{"formula": "Ga₆Te₂Se₃S", "sg": "Cm, #8", "case": "2D sheet, 2-layer", "xc": "PBEsol+D3(BJ)", "calculated E_gap [eV]": 1.46}
{"formula": "Na₂TiO₃ (sodium titanium oxide)", "case": "slab model of the (001) surface, ≈8 Å thick, Na → Li substitution at the outermost Na sites", "xc": "HSEsol", "calculated E_gap [eV]": 5.20}
{"formula": "AuSnInSe₃ (gold tin indium selenide)", "sg": "Cmcm, #63", "case": "(010) slab, film thickness 13.9 Å", "xc": "HISS+SOC", "calculated E_gap [eV]": 1.74}
{"formula": "intermetallic HfZr₂Co", "sg": "Cmc2₁, #36", "xc": "DFT-r2SCAN", "calculated E_gap [eV]": 0.00}
{"formula": "Hf₄AlC₂Se", "sg": "P6̄m2, #187", "xc": "DFT (LDA)", "calculated E_gap [eV]": 0.00}
{"formula": "Pt8Ni", "sg": "I4/mmm", "case": "(100) surface, 12.3 Å film", "xc": "GAM", "calculated E_gap [eV]": 0.00}
{"formula": "intermetallic Sr₃Mg₂Zn₇", "sg": "C2/m, #12", "case": "(100) slab, film thickness 9.3 Å", "xc": "r2SCAN+SOC", "calculated E_gap [eV]": 0.00}
{"formula": "BaSrO2", "sg": "Cmmm", "xc": "evGW0@r2SCAN", "calculated E_gap [eV]": 3.32}
{"formula": "As₂OS₂", "sg": "P1, #1", "xc": "r2SCAN+rVV10", "calculated E_gap [eV]": 1.23}
{"formula": "L12 PtNi₃", "sg": "Pm3̄m, #221", "xc": "DFT-r2SCAN", "calculated E_gap [eV]": 0.00}
{"formula": "Sc₂Al₃Ge₂ (scandium aluminum germanide)", "case": "slab model of the (100) surface, around 10 Å in thickness, indices relative to the ordered structure's axes, outermost Al exchanged for Ga", "xc": "DFT (LDA)", "calculated E_gap [eV]": 0.00}
{"formula": "Lu₃ScC₃ (lutetium scandium carbide)", "sg": "Cc, #9", "xc": "DD-r2SCANH+SOC", "calculated E_gap [eV]": 1.10}